Computed values

Compound	Symmetry	System	Method	Density of states within about 0.2 eV of the Fermi energy [states/eV per atom]
YAgZnAl<sub>2</sub>	I4mm, #107	at the lattice parameters of YCuZnAl<sub>2</sub>	SCAN	0.345